DFT results

Ca<sub>2</sub>GeSiN<sub>4</sub> (I-4) by RPA@r2SCAN => formation energy from the elements -1.03 eV/atom
LaFeAl<sub>3</sub> (Pm-3m) by revTPSS (remark: doubtful: it includes the strain energy of another functional's geometry) => formation energy from the elements -0.37 eV/atom